## gaseous TeH(NEtMe), name: (ethylmethylamido)hydridotellurium
ωB97M-V without VV10//ωB97X-D3(BJ) results
remark: not checked against measurements
mean static electronic polarisability: 13.2 Å3

## compacted amorphous SiO2, one triplet O2 molecule, bottleneck aperture in one simulation box, ringed by 10 Si and 10 O atoms, centered 1.98 Å from the closest atom of the empty glass, 2.37 Å O-to-O closest contact
r²SCAN+rVV10 results
remark: not checked against measurements; the glass is a bond-switching model; the search can miss sites where the gas takes an electron or reacts
activation energy for permeation, from the gas phase to the top of the easiest path through the glass: 1.56 eV
energy barrier for diffusion along the easiest path through the glass (highest point minus lowest-energy site): 1.71 eV
zero-point energy (ZPE) correction to the energy barrier for permeation: 0.06 eV